First-principles data

Compound	Symmetry	Case	Method	Result
TiMoN	I41md	(110) surface, 7.4 Å film	PET-OMat-S (machine-learned potential)	surface formation energy 2.4 J m-2
MoGeSi	I4mm	-	rev-vdW-DF2	DOS within ~0.4 eV of EF 0.177 states/eV per atom
Co2CuAl	-	slab cut parallel to the (001) plane, ~8 Å thick, indexed on the ordered crystal's axes	LDA (VWN)	net spin moment 0.5 μB per atom
orthorhombic PdNi3	Pmmn	-	MEAM (force field)	cell volume per atom 12 Å³ per atom